Simulation summary

Compound, Symmetry, Case, Functional, Remark, Result
Sc2RuGeSi, C2/m, -, DFT (PBEsol), -, lowest optical phonon at the zone centre (negative if imaginary) 105.8 cm⁻¹
Bi₅SbTe₉, P3m1, "neutral Te vacancy (V_Te) (site 5 of 9), 45 atoms per supercell", r2SCAN+D3(BJ), -, mean outward shift of the defect site's first shell of neighbours -0.134 Å; largest shift of a host atom 0.386 Å
HfZr₂Ga₂, P4/mbm, -, SCAN, doubtful: it includes the strain energy of another functional's geometry, formation energy -0.6 eV/atom
Ni₃Sb₂As₂(010) slab, P2₁/c, 15.9 Å thick film, HSE06 hybrid DFT, doubtful: it includes the strain energy of another functional's geometry, surface energy 0.8 J/m2